First-principles data

When intermetallic Hf2RhGa (Pmmm) is calculated with r2SCAN, the density of states within about 0.2 eV of the Fermi energy is 0.789 states/eV per atom and the mean Fermi velocity ⟨v_F⟩ is 4.099 10⁵ m/s.
When sodium lithium telluride (NaLiTe) (P4/nmm) is calculated with LDA (remark: without LO-TO splitting), the highest-frequency Γ mode without LO–TO splitting is 385 cm^-1.